Computed values

According to LDA, KTlSe2 [I4/mcm] (remark: doubtful: it includes the strain energy of another functional's geometry) has a formation energy of -0.6 eV/atom.
At the r2SCAN level, As substituting for S (site 4 of 4) in Ta2WMoS8 [Imm2] (1 in 16) shows a density of states within about 0.4 eV of the Fermi level of 0.475 states/eV per atom.